## hafnium niobium carbide HfNbC2 [P6_3/mmc]
DFT-r2SCAN results
shear modulus: 190 GPa
tensile modulus: 462 GPa